Calculated properties

1. monoclinic ordered CaInSb0.5As0.5 (Pm): PET-OMAD-S (machine-learned potential) (remark: doubtful: the cell and its end members may not have kept one structure) energy of mixing from CaInSb and CaInAs in the R3m structure 10.82 meV/atom